Simulation summary

When the aluminum tin oxide Al₂Sn₂O₇ [C2/c, No. 15] is calculated with r²SCAN+rVV10, the ΔEf is -2.42 eV/atom.

We ran r²SCAN on the lead bismuth niobium oxide PbBi₂Nb₂O₉ [I4/mmm, No. 139] and found that its ΔEf is -2.13 eV/atom.

We ran r²SCAN on the calcium beryllium germanide Ca₃Be₂Ge₄ [C2/m, No. 12] and found that its ΔEf is -0.55 eV/atom.

We ran r²SCAN on In₄As₃Te [I-42m, No. 121] and found that its ΔEf is -0.31 eV/atom.

We ran GGA-PBEsol on the potassium copper selenide KCu₄Se₃ [P4/mmm, No. 123] and found that its ΔEf is -0.35 eV/atom.

We ran r²SCAN on δ-Y₂S₃ and found that its ΔEf is -2.40 eV/atom. Experimentally, it has a formation enthalpy of -1180 kJ/mol (298 K).

When La₄Ga₂Sn₅ intermetallic [P2/m, No. 10] is calculated with r²SCAN, the ΔEf is -0.81 eV/atom.

When Ho₂CF₂ [P-3m1, No. 164] is calculated with HSE06+D3, the ΔEf is -2.65 eV/atom.

When the yttrium rhodium gallium germanide YRhGa₃Ge [Cmcm, No. 63] is calculated with r²SCAN, the ΔEf is -0.63 eV/atom.

When the calcium rhodium oxide CaRh₂O₄ [Pnma, No. 62] is calculated with PBE0, the ΔEf is -1.64 eV/atom.

We ran r²SCAN+rVV10 on rock-salt MgS and found that its ΔEf is -1.70 eV/atom. Experimentally, it has a formation enthalpy of -347 kJ/mol (298 K).

We ran HSE on CuIn₂PS₂ [I-4m2, No. 119] and found that its ΔEf is -0.52 eV/atom.

When Bi2In4S9 [P-3c1] is calculated with HSE, the ΔEf is -0.51 eV/atom.

When the molybdenum boride Mo₅B₃ [I4/mcm, No. 140] is calculated with r²SCAN, the ΔEf is -0.37 eV/atom.

We ran r²SCAN+rVV10 on InAsSe [P-1, No. 2] and found that its ΔEf is -0.42 eV/atom.

We ran rev-vdW-DF2 on Ca₄SbAsO [I4mm, No. 107] and found that its ΔEf is -1.79 eV/atom.

When Ca₅Al₂ intermetallic [P2₁/m, No. 11] is calculated with r²SCAN, the ΔEf is -0.17 eV/atom.

When the mercury cadmium sulfide HgCd₂S₃ [Cmc2₁, No. 36] is calculated with r²SCAN, the ΔEf is -0.61 eV/atom.

We ran r²SCAN on the vanadium iron arsenide VFeAs₂ [Pmc2₁, No. 26] and found that its ΔEf is -0.34 eV/atom.

When In3Se4 [Fd-3m] is calculated with r²SCAN, the ΔEf is -0.62 eV/atom.

We ran r²SCAN on YIrAl intermetallic [Pnma, No. 62] and found that its ΔEf is -1.02 eV/atom.

When the barium lutetium tantalum oxide Ba₂LuTaO₆ [Fm-3m, No. 225] is calculated with r²SCAN+U, the ΔEf is -3.58 eV/atom.

We ran r²SCAN on the barium hafnium titanium oxide Ba₄Hf₃TiO₁₂ [P4/mmm, No. 123] and found that its ΔEf is -3.58 eV/atom.

We ran r²SCAN on SrPd₂Al intermetallic [Pmmn, No. 59] and found that its ΔEf is -0.79 eV/atom.